Compound; System; Method; Remark; Result
clean Ru(0001); "reaction Hf(NMe2)4 → C8H23HfN4* + H* (by C-H scission; Hf(NMe2)4 = tetrakis(dimethylamido)hafnium) at a full inhibitor layer of 1,2-ethanedithiol (bound by ethanedithiol → C2H5S2* + ½ H2; 3.2 per nm²), less one molecule per cell,, at a gas pressure of 10 Pa, in a 1.57 nm² simulation cell"; transition-state theory on optB88-vdW//r²SCAN+rVV10; "not checked against measurements; assumes that the H is carried off; with estimated vibrations"; "log10 of the site-normalized net reaction rate in s⁻¹ at 150 °C, with competing channels neglected -1.7; log10 of the site-normalized net reaction rate in s⁻¹ at 250 °C, with competing channels neglected -2.6; log10 of the site-normalized net reaction rate in s⁻¹ at 350 °C, with competing channels neglected -3.2"
hydroxylated monoclinic HfO2(-111), with 2.3 terminal OH and 2.3 bridging OH per nm²; "reaction [C4H9S]* + MoO2Cl2 → Cl* + [C4H9S]MoO2Cl at a full inhibitor layer of butanethiol (bound by BuSH + OH* → C4H9S* + H2O; 3.8 per nm²), 1.31 nm² cell, gas at 10 Pa"; transition-state theory on HSE06-D3(BJ)//r²SCAN+rVV10; "not checked against measurements; a higher saddle may lie on the way; in the adsorbed product the ligand only bridges to the surface; no saddle was found; the products lie above the transition state; with estimated vibrations"; "log10 of the site-normalized net reaction rate in s⁻¹ at 250 °C, with competing channels neglected 1.3; log10 of the site-normalized net reaction rate in s⁻¹ at 400 °C, with competing channels neglected 2.3; log10 of the site-normalized net reaction rate in s⁻¹ at 550 °C, with competing channels neglected 2.9"